First-principles data

| compound | symmetry | system | theory | remark | principal ¹¹B hyperfine coupling constant of smallest magnitude [MHz] | intermediate-magnitude principal value of A(¹¹B) [MHz] | largest-magnitude principal value of the ¹¹B hyperfine tensor [MHz] | core polarisation term of the ¹¹B isotropic HFCC [MHz] |
|---|---|---|---|---|---|---|---|---|
| BN | F-43m | C on B's site next to a vacancy of B, charge +1, spin 3/2, about Cs symmetry, nucleus: B with 4 N at 1.53 to 1.58 Å, 1.53 Å from the atom with the most spin | DFT-HSE06 | in a test radical the isotropic part was over 25% off the all-electron value | -4.48 | -7.37 | -8.12 | 0.57 |